compound & space group & case & theory & remark & result \\
\hline
amorphous 1:1:2 indium-gallium-zinc oxide & - & O atom (bonded to 2 In and 2 Zn; 2.05 Å from the defect) at an O vacancy (charge +2; the missing O was bonded to 4 Zn; nearest metals Zn at 1.9 Å, Zn at 2.2 Å, Zn at 2.4 Å, Zn at 2.7 Å and Zn at 2.9 Å) & DFT-r2SCAN & not checked against measurements; a learned potential made the glass; without the cell's charged background, about 0.2 eV higher per unit of positive charge; with the core hole its sign may differ & O 1s binding energy shift in the initial-state approximation, relative to the O mean in the pristine film -0.13 eV; initial-state oxygen 1s core-electron binding energy minus that of the same atom without the defect 0.17 eV \\
beta-Ga2O3 & C2/m & Li on Ga's site next to Li on Ga's site, charge -1, spin 1/2, on the Ga site with 4 O at a mean 1.84 Å and the Ga site with 4 O at a mean 1.84 Å, about C2 symmetry & DD-PBE0 on HSE06 geometries & - & total spin population on the Ga atoms -0.02 electrons; total spin population on the Li atoms 0.00 electrons; total spin population on the O atoms 1.02 electrons \\
amorphous In-Zn oxide (In:Zn = 1:5) & - & Zn atom (bonded to 4 O; 3.96 Å from the defect) at interstitial H (charge +1; as a hydroxyl; nearest metals Zn at 2.3 Å, Zn at 2.4 Å, Zn at 2.5 Å, Zn at 2.5 Å and Zn at 2.8 Å) & HSE06 on r2SCAN geometries & such values missed their lab check; a learned potential made the glass & ⁶⁷Zn quadrupole coupling C_Q (eQV_zz/h) 23.4 MHz \\
the reaction SiHCl3* → SiCl3* + H* on Si-terminated C54-TiSi2(111) precovered with 8.8 CH3 per nm² & - & 1.36 nm² cell & harmonic transition-state theory on rev-vdW-DF2 & this method missed its lab check on clean surfaces' barriers; the surface itself rearranges; the barrier may be too high, as the path starts above the reactants' lowest state; the layer rearranges into a higher form than its reference, and a lower one may exist; may include a further rebuilding of the surface; a lower path, on which other bonds change too, may exist; the barrier may be too low, as DFT didn't follow the whole path; may be too fast, as any rise to the separated fragments isn't counted & log10 k_f(200 °C) in s⁻¹ -3.1; log10 k_f(300 °C) in s⁻¹ -0.3; log10 k_f(400 °C) in s⁻¹ 1.6 \\
nitrided SiO2 on Si(001) & - & Si atom (bonded to 3 O at 1.61 to 1.62 Å and 1 N at 1.73 Å; 2.1 Å from the defect's centre; 1.7 Å into the amorphous SiO2 from the interface) at an N dangling bond (backed by two Si) with added F (charge 0; 2.1 Å into the amorphous SiO2 from the interface) in a stack & HSE06 ΔSCF & atoms' shifts narrowly missed their lab check; one small model of the interface; the frozen core made Si's shifts 12% too large in test molecules & XPS binding-energy shift of Si 2p from the same atom's defect-free value 0.22 eV \\
alpha-Ge & - & substitutional silver dopant (Ag_Ge), at the measured lattice, charge -2, spin 1/2, about Cs symmetry, nucleus: Ag with 4 Ge at 2.43 to 2.48 Å, part of the defect, 2.48 Å from the atom with the most spin & DFT-HSE06 & probably depends on the cell's size; sensitive to the k-mesh & Voronoi atomic spin population ρ 0.141 electrons; N_s↑ − N_s↓ in the atom's PAW sphere -0.001 electrons; atomic p spin population ρ_p (PAW sphere) 0.021 electrons; d-projected spin magnetization within the atom's PAW sphere 0.042 electrons \\
Bi(C3H4N2)2(H2O)6³⁺ (aq) & - & dodecahedral, singlet, ligand bound by 2 ring N, protonated at ring N ×2; ligand, in any protonation state: imidazole & B3LYP-D4/C-PCM with no outer waters & - & highest normal-mode frequency (harmonic) 3836 cm⁻¹ \\
Pt2Al3 & P-3m1 & free-standing 0.58 nm diameter [2-1-10] nanowire, 7 atoms per repeat, as Al4Pt3 & DFT-r2SCAN & not checked against measurements; magnetic here, unlike the bulk, perhaps spuriously & per-atom excess energy E_exc vs. bulk (0 K, extra atoms vs. Pt metal) 1.254 eV per atom; nominal-area surface energy γ (0 K, excess atoms at the chemical potential of bulk Pt metal) 1.83 J m-2 \\
S vacancy plus H close to the interface between amorphous HfO2 and a WS2 monolayer & - & distance to interface 1 = 1.5 Å, in 1L-WS2 & r2SCAN+rVV10 & one site in one model; not checked against measurements & E_b(H) at constant q = -2 (vs. free H atom, E_b > 0 means bound) 2.61 eV \\
non-defective N atom near the Si3N4/Si(001) interface & - & 0.1 Å into the Si from interface 1, total charge +1, reaction: H in a bond of the channel → H on the interface's N & HSE06 + transition-state theory with a kT/h prefactor & one path at one site in one model; the products have a lower arrangement; not checked against measurements & log10 of the ZPE-corrected reverse rate constant in s⁻¹ at 125 °C -1.1; log10 of the ZPE-corrected reverse rate constant in s⁻¹ at 400 °C 4.8 \\
the transition state of the gas-phase oxidative addition Ru(CH3)Cp(CO) + CH3CH2I → Ru(C2H5)(CH3)CpI(CO) & - & singlet path & ωB97X-D3(BJ) & - & abs(ν_imag) 450 cm⁻¹; q_Hirshfeld (first reactant fragment) -0.05 e \\
aqueous cleavage of the Al-O bond of Al(OH)2(H2O)-OSi(OH)3 (a cluster model of a silicate of Al) by oxalic acid & - & 1 M etchant, 3 more waters treated explicitly, bond from the metal to the incoming group forms first & ωB97M-V/SMD//B3LYP-D4 & this method missed its lab check; includes the metal's uptake of water; the metal may hold too few waters; forms with a further bridge, which can be much lower, were left out & electronic energy of the exit-channel complex relative to the separated-reactant asymptote -148.7 kJ/mol \\
pristine (-111) facet of monoclinic-phase ZrO2 & - & ordered monolayer of the thiol C11H25NS (R-SH → RS* + H*, R = 11-aminoundecyl, H* on a surface anion), coverage 2.25 molecules nm⁻², 1 per surface cell & BEEF-vdW on rev-vdW-DF2 geometries & not checked against measurements & average reaction energy per adsorbate (uncoated surface and gas as reference, negative = favourable) -1.77 eV \\
SiH2Cl adsorbed on Si-terminated CoSi2(111) precovered with 3.4 acac per nm² & - & 1.49 nm² cell, acac: acetylacetonate & rev-vdW-DF2 & the surface itself rearranges; the layer rearranges into a higher form than its reference, and a lower one may exist; the layer has a lower arrangement that the search missed & net atoms-in-molecules (AIM) charge of the adsorbate -0.29 e; change in surface work function after adsorption 0.35 eV; maximum harmonic vibrational wavenumber of the adsorbate 2204 cm⁻¹ \\
the aqueous cleavage of the Hf-N bond of HfF3-NH2 (a cluster model of the oxidised surface of a nitride of Hf) by HCl & - & 3 further explicit waters, etchant at 1 mol/L, its parts already together, a path on which the metal first binds the new group & ωB97M-V/C-PCM//B3LYP-D4 & this method missed its lab check; the change with temperature is unreliable; the metal has fewer neighbors than in many solids, so may react far more easily than its film; the metal may hold too few waters; ωB97M-V's barriers on metals are below measured ones & lg(k/s⁻¹) per bond from Eyring theory at 80 °C and c(preassociated etchant) = 1 mol/L 7.0 \\
bare aluminum (111) substrate & - & band of the Ru-C stretch of C bonded to O and Ru (mixed with the skeletal bend at C bonded to three C and Ru; skeletal bend at Ru bonded to three Al and six C; one mode per cell) at the reacting site after the step Ru(dmbd)(CO)3 → Ru(dmbd)(CO)2* + CO* (dmbd = 2,3-dimethylbutadiene), in-plane cell area of 1.1 nm² & rev-vdW-DF2 & the product may have lower forms & bond length averaged over the stretching bonds 1.898 angstrom \\
H at an interstitial site near the interface of nitrided SiO2 on 4H-SiC(11-20) & - & distance to interface 2 = 4.9 Å, in a-SiO2, CN(O) = 1 at q = +1, CN(Si) = 1 at q = -1 & DFT-HSE06 & one site in one model; a metastable level; this method missed its lab check; includes rebonding & ΔQ between the relaxed geometries of charge states +1 and 0 3.1 amu^½ Å \\
dimerized Si(100) (2×1) fully covered by NH2/H pairs, one per dimer, with the NH2 groups in line along one side of the row & - & Si atom (bonded to 4 Cl, and to N of the surface) of intact adsorbed SiCl4, coverage 0.85 × 10¹⁴ cm⁻² & r2SCAN+rVV10 & - & shortest Si-Cl bond distance 2.08 angstrom; max. Si-Cl bond distance 2.13 angstrom; interatomic distance of the Si-N bond (adsorbate to substrate) 1.99 angstrom; perpendicular height above the outermost heavy atom of the adsorbate-free substrate 1.4 angstrom \\
Ag & Fm-3m & S_Ag at the (111) CTB & r2SCAN (VASP) & this method missed its lab check & Δγ per 1% of sites (dilute random solution estimate) -1.7 mJ/m² \\
SiO2(101) (α-cristobalite, 4.9 single silanols/nm²) & - & reaction O-BH2* + NH3 → O-BH(NH2)* + H2 (co-reactant's ligand exchange; following O-H* + BH3 → O-BH2* + H2; the grafted B is bonded to one O of the surface), in-plane supercell area of 1.63 nm² & transition-state theory on HSE06-D3(BJ)//r2SCAN+rVV10 with a CCSD(T) cluster correction & r2SCAN+rVV10 missed its lab check on barriers & log10 of the barrier-crossing rate in s⁻¹ per vacant site from the gas phase at 300 °C and 1 Torr -0.4; log10 of the barrier-crossing rate in s⁻¹ per vacant site from the gas phase at 400 °C and 1 Torr -0.3; log10 of the first-order rate constant in s⁻¹ for barrier crossing from the adsorbed state at 100 °C -3.9; log10 of the first-order rate constant in s⁻¹ for barrier crossing from the adsorbed state at 200 °C -0.5; log10 of the first-order rate constant in s⁻¹ for barrier crossing from the adsorbed state at 300 °C 1.7; log10 of the first-order rate constant in s⁻¹ for barrier crossing from the adsorbed state at 400 °C 3.3 \\
bare Pt(111) slab & - & C atom (bonded to H and 2 C, and to Pt of the surface) of intact adsorbed hexafluoroacetylacetone (enol), coverage 0.94 × 10¹⁴ cm⁻² & RPBE ΔSCF on r2SCAN+rVV10 geometries & not checked against measurements & core-level C 1s binding-energy shift (relative to C bonded to H and 2 C in gaseous Hhfac, after adding the adsorbate-free surface's work function) -1.75 eV \\
Sc-terminated ScSi(010) with one Si atom 0.4 Å below the surface replaced by Mg & - & c shortest, b longest axis (c < a < b) & BEEF-vdW on rescaled rev-vdW-DF2 geometries & the same calculation in rev-vdW-DF2 missed its lab check on pure metals & Mg_Si defect formation energy with chemical potentials from solid Mg and solid Si 1.81 eV; segregation energy E_seg with respect to the same type of site at a depth of 5.4 Å (negative if this site is favoured) -0.59 eV \\
amorphous indium-zinc oxide (2:1 In:Zn) & - & O atom (bonded to 1 In and 3 Zn; 3.44 Å from the defect) at an O vacancy (charge +2; the missing O was bonded to 4 In; nearest metals In at 2.4 Å, In at 2.5 Å, In at 2.5 Å, In at 2.7 Å and Zn at 3.5 Å) & LAK on r2SCAN geometries & such values missed their lab check; a learned potential made the glass & ¹⁷O quadrupolar coupling constant C_Q 2.33 MHz \\
amorphous 2:3:1 indium-gallium-zinc oxide & - & O atom (bonded to 3 Ga; to 1 In and 3 Ga without the defect; 3.18 Å from the defect) at an O vacancy (charge +2; the missing O was bonded to 1 In and 2 Ga; nearest metals Ga at 2.3 Å, Ga at 2.4 Å, In at 2.6 Å, Zn at 2.8 Å and Ga at 3.1 Å) & DFT-r2SCAN & not checked against measurements; a learned potential made the glass; includes a lasting rearrangement of the glass; without the cell's charged background, about 0.2 eV higher per unit of positive charge; with the core hole its sign may differ & O 1s binding energy shift in the initial-state approximation, relative to the O mean in the pristine film 0.17 eV; initial-state oxygen 1s core-electron binding energy minus that of the same atom without the defect -0.13 eV \\